Computed values

Within r²SCAN, LiCu₃O₂ in P2, No. 3 (remark: doubtful) is found to have a harmonic mean of the directional hole effective masses of 0.658 m_0.

Within HSE06, ordered In₀.₅Ga₀.₅As₀.₅P₀.₂₅Sb₀.₂₅ in Cmm2, No. 35 is found to have a harmonic mean of the directional hole effective masses of 0.098 m_0 and an E_mix (ref. In₂Ga₂P₃Sb and In₂Ga₂As₃Sb, both Cmm2) of 2.560 meV per atom.

CsBrF₂ in P6₃/mmc, No. 194 was studied in r2SCAN+D3(BJ), where its harmonic mean of the directional hole effective masses equals 3.452 m_0.

Within HISS+SOC, ordered Ba₀.₅Ca₀.₅AgAs₀.₅P₀.₅ in C2/m, No. 12 is found to have a harmonic mean of the directional hole effective masses of 0.126 m_0 and an E_mix (ref. BaCaAg₂As₂ and BaCaAg₂P₂, both P3̄m1) of 1.931 meV per atom.